Calculations on a freestanding (110)-oriented film of TiO2 in the α-PbO2 structure (Pbcn, 5 cation layers thick) (Miller indices referred to a 4.5 × 5.5 × 4.9 Å cell, clean surface) with r2SCAN+rVV10 (remark: not checked against measurements; these methods wrongly put other TiO2 phases below rutile) yield an energy relative to the bulk rutile (P42/mnm) phase of 278.7 meV per cation and an energy of the crystal that it was cut from relative to the bulk rutile (P42/mnm) phase of -26.6 meV per cation.